Within optB88-vdW//rev-vdW-DF2, the reaction Ir(acac)(CO)2* + O* → Ir(acac)(CO)* + CO2* on Ir(211) precovered with 7.7 O per nm² (1.82 nm² cell, acac: acetylacetonate) (remark: the same calculation in rev-vdW-DF2 missed its lab check on clean surfaces' barriers; an adsorbed state may be short-lived; it may split as it lands; the path may rise further; only an estimate, as no saddle converged) is found to have an activation barrier from the separately adsorbed reactants of 0.90 eV.